Computed values

According to r²SCAN+rVV10, a vacuum-separated ZrO2 (011) slab containing 8 cation layers and constructed from the monoclinic structure (space group P21/c) (H2O coverage of 1 per 38 Å² on each side) (remark: not checked against measurements) has an effective coordination number in cation layer 1 from the surface, averaged over both faces of 5.8, an effective coordination number in cation layer 2 from the surface, averaged over both faces of 6.6, an effective coordination number in cation layer 3 from the surface, averaged over both faces of 6.8 and an effective coordination number in cation layer 4 from the surface, averaged over both faces of 6.7.